DFT results

Cd6S3SeTe2 (P3m1, trigonal), neutral sulfur-site vacancy (V_S) (site 3 of 3), supercell size: 36 atoms | LDA | average displacement of first-nearest-neighbor atoms away from the defect site: -0.365 Å | largest displacement magnitude among host-lattice atoms: 0.890 Å
gamma-TeO2 (P212121), (010) surface, 10.2 Å film | r²SCAN (remark: doubtful: it includes the strain energy of another functional's geometry) | surface energy per unit area: 0.39 J m-2
Li2Sn5 (P4/mbm, tetragonal), (100) slab, 5.1 Å thick layer | PET-OMAD-S (machine-learned potential) | surface energy per unit area: 0.44 J m-2
ScGaN2 (P3m1, trigonal), (11-20) slab, 6.8 Å thick layer | vdW-DF-C09 | calculated direct gap Eg,dir: 2.033 eV